Computed values

- monoclinic In4SeS3 (Pm, monoclinic), +1.2% shear strain between [001] and [010]: DFT (PBEsol) (remark: doubtful: the k-points may have missed a band edge, or a crossing of bands) electron effective mass m* 0.31 m_0
- trigonal ZrNb5CN5 (P3m1, trigonal), +2% uniaxial strain along [11-20]: DFT (r2SCAN) a-axis length 3.022 Å, c 16.61 Å, volumetric mass density 7.960 g/cc, mean NN distance 2.197 Å, min. Nb–1NN distance 2.155 Å, longest Nb bond length in the first coordination shell 2.298 Å
- orthorhombic VNI (Cmmm, orthorhombic), at 6 GPa: optB86b-vdW net spin moment 0.17 μ_B/atom
- orthorhombic SrCaO2 (Pnma, orthorhombic): DFT (PBE) calculated band-gap energy 3.24 eV
- monoclinic Cd2Zn2Se3Te (Cm, monoclinic), -4.5% biaxial strain in the (001) plane, other dimensions held: DFT (r2SCAN) (remark: doubtful) energy difference ΔE with respect to the unstrained lattice 45.15 meV per atom
- trigonal InAlN2 (P3m1, trigonal): PET-OMat-S (machine-learned potential) (remark: without LO-TO splitting) highest-frequency Γ mode without LO–TO splitting 694 cm-1
- monoclinic B6N5P (Cm, monoclinic): hybrid DFT (HSE06) calculated smallest valence-to-conduction band gap at the same k-point 3.068 eV
- tetragonal Pb3STe2 (I4/mmm, tetragonal), -1.2% uniaxial strain along [001]: DFT (PBEsol) energy difference ΔE with respect to the unstrained lattice 1.901 meV per atom, σ (uniaxial, tension positive) -1.650 GPa
- Si2N2O (Cmc21): PBE+D3(BJ) calculated smallest valence-to-conduction band gap at the same k-point 4.927 eV
- tetragonal CdPbO2 (P4mm, tetragonal): DFT (LDA) (remark: doubtful) electron effective mass m* 0.72 m_0
- tetragonal TlBiGe2N4 (I-4, tetragonal): DFT (PBEsol) a-axis length 5.462 Å, c 7.901 Å, volumetric mass density 8.661 g/cc, mean NN distance 2.035 Å
- monoclinic Al6N5As (Cm, monoclinic): DFT (r2SCAN) average As-site bond length (4 nearest neighbors) 2.257 Å
- BaGd2FeSe5 (I4/mcm): PBE+U net spin moment 2.00 μ_B/atom
- trigonal SnSi5C6 (P3m1, trigonal), +0.75% biaxial strain in the (0001) plane: DFT (PBE) volume 11.6 Å^3/atom
- trigonal VTaTiC3 (P3m1, trigonal): PET-OMat-S (machine-learned potential) (remark: without LO-TO splitting) highest-frequency Γ mode without LO–TO splitting 641 cm-1
- cubic ScPb2PS6 (Fm-3m, cubic), at 4 GPa: optB86b-vdW D(E) averaged from about 0.2 eV below to about 0.2 eV above EF 0.424 states/eV per atom